First-principles data

Crystal, Method, Energy change in the hop [eV], Migration barrier [eV]
"N hopping along CH2(for O)-Si⁴⁺-CH2(for O) at a Si(110)/SiO2 interface, model A (around 42: Si-O-Si 164° and 121°) at -1.2% strain", "r2SCAN (CP2K, relaxed)", -0.567, 3.25
"O hopping along Si³⁺-Si³⁺-SiH2(for O) at a Si(110)/SiO2 interface, model H (entry 10: Si-Si 2.32 Å, Si-O-Si 122°)", PET-MAD (a learned potential), 0.550, 4.64
"B hopping along Si³⁺-N(for O)-Si⁴⁺ at a Si(001)/SiO2 interface, model A (across 28: Si-O-Si 167°) at +5.0% strain", PET-MAD (a learned potential), -0.262, 0.742
"S jump along Si(0)-Si(+1)-O (entry 29, Si-Si distance 2.37 Å, Si-O-Si angle 141°) in model A of the Si(001)-SiO₂ interface", PET-MAD (a learned potential), 0.588, 1.91
"N hopping along O-Si⁴⁺-O in amorphous SiO2, model B (around 137: Si-O-Si 164° and 131°)", PET-MAD (a learned potential), -0.218, 1.96
"Be diffusion along the Si³⁺-Si³⁺-O path at the Si(001)/SiO₂ interface (model B, entry 1, Si-Si bond length 2.26 Å, Si-O-Si bond angle 123°) under +1.4% strain", PET-MAD (a learned potential), 0.157, 0.94
"B hopping along Si⁰-Si³⁺-O at a Si(110)/SiO2 interface, model A (entry 34: Si-Si 2.42 Å, Si-O-Si 143°) at -1.2% strain", PET-MAD (a learned potential), 0.569, 1.68
"Si hopping along Si³⁺-O-C(for Si⁴⁺) at a Si(110)/SiO2 interface, model A (across 18: Si-O-Si 143°)", PET-MAD (a learned potential), -1.53, 0.865
"C hopping along CH2(for O)-Si⁴⁺-CH2(for O) at a Si(110)/SiO2 interface, model D (around 28: Si-O-Si 158° and 135°)", PET-MAD (a learned potential), 0.474, 4.41
"Ga hopping along Si⁰-Si²⁺-O at a Si(001)/SiO2 interface, model B (entry 27: Si-Si 2.36 Å, Si-O-Si 143°)", PET-MAD (a learned potential), 0.613, 0.712
"germanium jump along the O–C–O linkage, where carbon substitutes for Si⁴⁺, around site 12 (Si–O–Si bond angles 131° and 129°) in Si(110)–SiO₂ interface model A strained by +4.0%", PET-MAD (a learned potential), 0.0909, 1.68
"oxygen diffusion via Si⁰–Si²⁺–O in Si(001)/SiO₂ interface model B (entry 30, d(Si–Si) = 2.37 Å, ∠Si–O–Si = 143°)", "r2SCAN (CP2K, on a learned potential's structure)", 5.77, 5.94